Simulation summary

compound, symmetry, system, theory, result
PdAuAg2, Pmm2, -2% biaxial strain in the (001) plane, DFT (PBEsol), longest Au–neighbour distance in the first coordination sphere 2.851 angstrom; strain along the (001) plane normal 2.220 %
PdAuSn8, C222, -, DFT (PBEsol), longest Au–neighbour distance in the first coordination sphere 2.894 angstrom